GGA-PBEsol predicts that tetragonal MgZnTe$_2$ (space group P-4m2, no. 115) (under biaxial strain of -0.75% in the (001) plane) has a minimum optical phonon frequency ω$_{min}$ at the Γ point (imaginary modes negative) of 38.42 1/cm, an average high-frequency dielectric constant of 7.131, a long-wavelength refractive index n$_∞$ averaged over polarisation directions of 2.670 and a n$_e$ − n$_o$ of -0.042.